Computed values

Fe-Co-Ni compound Fe2CoNi3 in P-3m1, #164, (11-20) face, thickness t = 3.7 Å by HSE (remark: doubtful: the cells may be in different spin or electronic states, so their differences needn't come from the stated change) => density of states within about 0.2 eV of the Fermi level 0.180 states/eV per atom, spin polarisation near the Fermi level 1.11 %, largest spin moment on one atom 3.312 μB
TaNbIn in I4mm, (100) surface, 6.9 Å film by N12 => density of states within about 0.2 eV of the Fermi level 1.148 states/eV per atom
Sc-Ru-In compound Sc2Ru3In in Cmmm, #65, (100) face, thickness t = 6.6 Å by HSE => density of states within about 0.2 eV of the Fermi level 0.514 states/eV per atom
Pt-Au-Cu-In compound PtAuCuIn in I-4m2, #119, (100) face, thickness t = 6.0 Å by HSE (remark: doubtful) => density of states within about 0.2 eV of the Fermi level 0.353 states/eV per atom
La-Sc-Al compound LaSc2Al3 in P4/mmm, #123, (110) face, thickness t = 4.9 Å by HSE => density of states within about 0.2 eV of the Fermi level 0.520 states/eV per atom
Ru4RhAl5 in P4/mmm by HSE12s+SOC => density of states within about 0.2 eV of the Fermi level 0.504 states/eV per atom
Fe5Sb4 in I4/m, (110) surface, 13.1 Å film by r²SCAN => density of states within about 0.2 eV of the Fermi level 0.599 states/eV per atom, spin polarisation near the Fermi level -22.40 %, largest spin moment on one atom 2.654 μB
Y3GeTe2 (100) in Immm, #71, thickness t = 8.4 Å by SOGGA => density of states within about 0.2 eV of the Fermi level 0.519 states/eV per atom
Sc-Pd-Ni compound Sc4PdNi3 in R-3m, #166, (10-10) face, thickness t = 3.9 Å by LDA => density of states within about 0.2 eV of the Fermi level 0.726 states/eV per atom
Pd-Ag-Sn compound PdAgSn4 in P4/mmm, #123, (101) face, thickness t = 15.1 Å by r²SCAN+SOC => density of states within about 0.2 eV of the Fermi level 0.467 states/eV per atom
kullerudite (NiSe2), (001) face, thickness t = 9.1 Å by GGA-PBEsol => density of states within about 0.2 eV of the Fermi level 0.696 states/eV per atom
Rh-Cu-Al compound RhCu4Al5 in P4/m, #83, (110) face, thickness t = 18.6 Å by r²SCAN => density of states within about 0.2 eV of the Fermi level 0.267 states/eV per atom
Pt4CuSn in C2/m, (100) surface, 8.8 Å film by HSE => density of states within about 0.2 eV of the Fermi level 0.385 states/eV per atom
Fe-Co-Al compound Fe5Co6Al, slab model of the (001) surface, parent-cubic {110} orientation, thickness of about 12 Å, with replacement of the outermost cobalt by iridium by r²SCAN => density of states within about 0.2 eV of the Fermi level 0.367 states/eV per atom, spin polarisation near the Fermi level -3.65 %, largest spin moment on one atom 3.213 μB
Sc-Ir compound Sc4Ir3 in R-3m, #166, (0001) face, thickness t = 7.3 Å by GGA-PBEsol => density of states within about 0.2 eV of the Fermi level 0.582 states/eV per atom
UAsTe (100) in P4/nmm, #129, thickness t = 10.2 Å by GGA-PBEsol => density of states within about 0.2 eV of the Fermi level 2.335 states/eV per atom, spin polarisation near the Fermi level 89.67 %, largest spin moment on one atom 1.833 μB
La-Pd-Ga-Al compound LaPdGaAl2 in Imm2, #44, (010) face, thickness t = 8.7 Å by r²SCAN+SOC => density of states within about 0.2 eV of the Fermi level 0.622 states/eV per atom
MnSbTe (001) in P2_1/c, #14, thickness t = 11.8 Å by r²SCAN => density of states within about 0.2 eV of the Fermi level 0.617 states/eV per atom, spin polarisation near the Fermi level -21.07 %, largest spin moment on one atom 3.455 μB
V-Cr compound VCr2 in Cmcm, #63, (010) face, thickness t = 12.2 Å by LDA => density of states within about 0.2 eV of the Fermi level 0.806 states/eV per atom
Sr-Pt-In compound Sr2PtIn6 in P-3m1, #164, (0001) face, thickness t = 12.6 Å by HSE (remark: doubtful) => density of states within about 0.2 eV of the Fermi level 0.570 states/eV per atom
Hf3PTe3 (010) in P2_1/m, #11, thickness t = 9.6 Å by GGA-PBEsol => density of states within about 0.2 eV of the Fermi level 0.461 states/eV per atom
Sc3Se2S (001) in Immm, #71, thickness t = 5.7 Å by GGA-PBEsol => density of states within about 0.2 eV of the Fermi level 0.576 states/eV per atom
LaYBC2 (100) in I4mm, #107, thickness t = 7.5 Å by r²SCAN+SOC => density of states within about 0.2 eV of the Fermi level 0.430 states/eV per atom
Ti4WCo3 in P4/mmm, (110) surface, 4.3 Å film by HSE => density of states within about 0.2 eV of the Fermi level 0.543 states/eV per atom